GGA-PBE gives ordered Hg0.5Mg0.5Se0.5Te0.5 (R3m) a Voigt–Reuss–Hill shear modulus of 12.28 GPa, a VRH-averaged elastic modulus E of 33.13 GPa, a stiffness matrix element C11 of 61.13 GPa, a stiffness matrix element C12 of 29.29 GPa and a stiffness matrix element C13 of 23.66 GPa.